- monoclinic hafnium oxide in P2₁/c, monoclinic, Sn_Hf–W_Hf, charge 0, spin 1, about C1 symmetry, nucleus: Hf with 7 O at 2.04 to 2.25 Å, 3.41 Å from the atom with the most spin: r2SCAN on HSE06 geometries (remark: hardly checked against measurements for such a metal; the isotropic part lacks core polarization) isotropic hyperfine coupling constant of ¹⁷⁷Hf 5.86 MHz, dipolar ¹⁷⁷Hf hyperfine coupling constant T (A∥ = a_iso + 2T) 0.19 MHz